Calculated properties

monoclinic Y3LaS6 [P2_1/m], calculated at 600 K | r2SCAN | κ_ph ∥ a 1.4 W/(m·K) | b-axis lattice thermal conductivity 2.3 W/(m·K) | c-axis lattice thermal conductivity 1.7 W/(m·K)
BaAuScSe3 [P21/m] | HSE06 + spin-orbit coupling | intrinsic thermopower at 600 K with a scattering rate proportional to the density of states -41 uV/K | intrinsic thermopower at 900 K with a scattering rate proportional to the density of states -148 uV/K
monoclinic CH4LiO3P [P2_1/c], n-type conduction | r2SCAN + spin-orbit coupling | highest power factor normalised by the relaxation time at 300 K 3.2 ×10¹⁰ W/(m K² s) | highest power factor normalised by the relaxation time at 600 K 8.8 ×10¹⁰ W/(m K² s) | highest power factor normalised by the relaxation time at 900 K 15 ×10¹⁰ W/(m K² s)
monoclinic wolframite-type copper(II) tungstate, calculated at 300 K | r2SCAN | 50% thermal conductivity accumulation frequency at 100 nm grain size 85 1/cm | 90% thermal conductivity accumulation frequency at 100 nm grain size 341 1/cm
cubic Rh3SmC [Pm-3m], n-type conduction | HSE06 | S at carrier concentration 1e+18 cm⁻³ and T = 600 K -10 uV/K | S at carrier concentration 1e+19 cm⁻³ and T = 600 K -10 uV/K | S at carrier concentration 1e+20 cm⁻³ and T = 600 K -10 uV/K | S at carrier concentration 1e+21 cm⁻³ and T = 600 K -13 uV/K
tetragonal Sn2CuZr [P4/nmm] | PBEsol + spin-orbit coupling | temperature coefficient of resistivity at 300 K 0.35 % per K | volume resistivity at 77 K 5.5 uOhm cm | 300 K resistivity of a 8 nm line along the most conductive of the three axes 45 uOhm cm | electronic mean free path λ at T = 300 K weighted by contribution to the current 5.7 nm | Drude scattering time τ at 300 K 9.1 fs | κ_e (Wiedemann–Franz, 300 K) 24 W/(m·K)
rhombohedral Sr6CdSnB6O18 [R-3], holes in the valence band | HSE06 + spin-orbit coupling (remark: The holes are so heavy that they may hop rather than move in bands, which the calculation assumes) | S at carrier concentration 1e+18 cm⁻³ and T = 900 K 844 uV/K | S at carrier concentration 1e+19 cm⁻³ and T = 900 K 646 uV/K | S at carrier concentration 1e+20 cm⁻³ and T = 900 K 447 uV/K | S at carrier concentration 1e+21 cm⁻³ and T = 900 K 248 uV/K
MgFe6Ge6 [P6/mmm] | r2SCAN | Mg RMS displacement per axis at 0 K 0.064 Å | Fe RMS displacement per axis at 0 K 0.040 Å | Ge RMS displacement per axis at 0 K 0.040 Å